We ran PBEsol on HSE06 geometries on F on O's site next to N on O's site in α-Al2O3 [R-3c] (charge -1, spin 1/2, about C1 symmetry, nucleus: O with 4 Al at 1.86 to 1.90 Å, 1.87 Å from the atom with the most spin) (remark: this charge is never the stable one; the sign means little, as η is near 1) and found that its ¹⁷O nuclear quadrupole coupling e²Qq/h is -1.68 MHz.